Simulation summary

[r2SCAN] cubic SrF2 (strontium fluoride) (Fm-3m), C1 fluorite lattice, fully relaxed shear along [100] on the (001) plane (remark: past the first instability in r2SCAN): volumetric strain at a shear strain of 28% = 2.1 %, volumetric strain at a shear strain of 31.5% = 2.7 %, volumetric strain at a shear strain of 35% = 3.3 %, volumetric strain at a shear strain of 38.5% = 4.0 %, volumetric strain at a shear strain of 42% = 4.7 %, volumetric strain at a shear strain of 45.5% = 5.4 %
[r2SCAN] hexagonal Pd2Si (palladium silicide) (P-62m), Fe2P-type crystal, [10-10] tensile test, cell otherwise free to relax (remark: past the first instability in r2SCAN): ΔV/V_0 at 50% tensile strain = 16.6 %, ΔV/V_0 at 52.5% tensile strain = 18.8 %, ΔV/V_0 at 55% tensile strain = 21.0 %
[r2SCAN] Cu (copper) (Fm-3m), ordered alloy with arsenic at a site fraction x = 1/16 on the copper sublattice, neutral Cu15As cell of space group Im-3m, uniaxial tension along [110], other stress components relaxed: ΔV/V_0 at 10% tensile strain = 1.4 %
[r2SCAN] cubic RuSi (ruthenium monosilicide) (Pm-3m), fully relaxed (123)[-1-11] shear deformation: volumetric strain at a shear strain of 1.4% = 0.0 %, volumetric strain at a shear strain of 3.5% = 0.1 %, volumetric strain at a shear strain of 7% = 0.4 %, volumetric strain at a shear strain of 10.5% = 0.9 %, volumetric strain at a shear strain of 14% = 1.4 %
[r2SCAN] cubic CdTe (cadmium telluride) (F-43m), under hydrostatic tension (remark: past the first instability in r2SCAN): ΔV/V_0 at an average linear strain of 12% = 40.5 %, ΔV/V_0 at an average linear strain of 14% = 48.2 %, ΔV/V_0 at an average linear strain of 16% = 56.1 %, ΔV/V_0 at an average linear strain of 18% = 64.3 %, ΔV/V_0 at an average linear strain of 20% = 72.8 %
[r2SCAN] hexagonal Si (silicon) (P63/mmc), hexagonal-diamond structure, in shear on (0001) along [2-1-10], other stresses relaxed: volumetric strain at a shear strain of 21% = -1.3 %, volumetric strain at a shear strain of 24.5% = -2.0 %, volumetric strain at a shear strain of 28% = -2.7 %, volumetric strain at a shear strain of 31.5% = -3.6 %
[r2SCAN] cubic Nb (niobium) (Im-3m), tensile axis ∥ [100], all other σ_ij = 0 (remark: past the first instability in r2SCAN): ΔV/V_0 at 5% tensile strain = 1.7 %
[r2SCAN] CoAl (Pm-3m), in hydrostatic tension (remark: run without spin, though a magnetic state lies lower at the highest stress): ΔV/V_0 at an average linear strain of 0.8% = 2.4 %, ΔV/V_0 at an average linear strain of 2% = 6.1 %, ΔV/V_0 at an average linear strain of 4% = 12.5 %, ΔV/V_0 at an average linear strain of 6% = 19.1 %, ΔV/V_0 at an average linear strain of 8% = 26.0 %, ΔV/V_0 at an average linear strain of 10% = 33.1 %
[r2SCAN] cubic NiSi2 (nickel disilicide) (Fm-3m), cubic fluorite phase, [100] tensile loading, zero lateral and shear stresses (remark: past the first instability in r2SCAN): ΔV/V_0 at 70% tensile strain = 33.8 %
[r2SCAN] cubic TaC (tantalum carbide) (Fm-3m), fully relaxed (111)[11-2] shear deformation: volumetric strain at a shear strain of 1.4% = 0.0 %, volumetric strain at a shear strain of 3.5% = 0.1 %, volumetric strain at a shear strain of 7% = 0.4 %, volumetric strain at a shear strain of 10.5% = 0.9 %
[r2SCAN] CuZn (Pm-3m), in tension along [100], other stresses relaxed: ΔV/V_0 at 1% tensile strain = 0.1 %, ΔV/V_0 at 2.5% tensile strain = 0.1 %, ΔV/V_0 at 3.1% tensile strain = 0.2 %, ΔV/V_0 at 3.8% tensile strain = 0.2 %, ΔV/V_0 at 4.4% tensile strain = 0.2 %, ΔV/V_0 at 5% tensile strain = 0.2 %